First-principles data

## BS in Fmm2
HSE06+D3 results
calculated Eg (direct): 4.350 eV